AgBiOSe (P4/nmm); DFT (r2SCAN); a-axis length: 3.992 angstrom; unit-cell edge length c: 9.573 angstrom
MoMn2Co (Fm-3m), neutral Co_{Mn} center, 32-atom cell, chemical potentials of the pure elements; PET-OMat-S (machine-learned potential); formation energy: 0.50 eV
ordered Cd0.8Hg0.2Te (Cm), (010) slab, 6.9 Å thick layer; WC (remark: doubtful: it includes the strain energy of another functional's geometry); surface energy σ: 0.30 J/m2
Ca2NiCu (R3m), (11-20) slab, 8.1 Å thick layer; DFT-LDA; calculated bandgap: 0.00 eV
In5N2P2Sb (I-4m2), (100) surface, 5.9 Å film; HISS (remark: doubtful); work function φ: 4.23 eV
LaY3Lu4O12 (Pm); hybrid DFT (HSE06) (remark: doubtful: it includes the strain energy of another functional's geometry); E_mix (ref. LaLuO3 and YLuO3, both Pnma): 6.499 meV/atom
NaHgPS4 (I-4), (100) slab, 12.7 Å thick layer; hybrid DFT (HSE06) (remark: doubtful: the cells may differ in a second way, such as a distortion that only some of them made, so their differences needn't come from the stated change); ionization energy: 6.31 eV
HfZr2N (Cmc2_1), (100) slab, 6.4 Å thick layer; rev-vdW-DF2 (remark: doubtful: it includes the strain energy of another functional's geometry); surface energy σ: 2.30 J/m2
Ta2Nb2CrN5 (I4mm); OFR2 (remark: not the ground state); total magnetic moment per atom: 0.29 Bohr magnetons per atom
RhBr3 (C2/m), sheet, 1 layer; rVV10; directionally averaged hole effective mass (harmonic mean): 2.780 m_e
Pt12AgZn3 (P4/mmm), neutral V_{Zn} center (site 2 of 2), 32-atom cell, chemical potentials of the pure elements; DFT (r2SCAN); formation energy: 2.08 eV
TiNbCAs (P-6m2); PET-MAD-S 1.6 (machine-learned potential); elastic modulus C44: 154.0 GPa; Voigt-Reuss-Hill Poisson ratio ν_VRH: 0.231; speed of sound (longitudinal, polycrystalline): 7.010 km s⁻¹; transverse wave speed cT in a polycrystalline solid: 4.148 km s⁻¹; θD from the mean sound velocity: 570.6 K